First-principles data

formula & symmetry & theory & calculated electronic band gap [eV] \\
\hline
Pb3CdSe4 & P4/mmm & HSE06 & 0.5 \\
orthorhombic PbAu$_2$SiSe$_4$ & I222 & HSE06 & 2.2 \\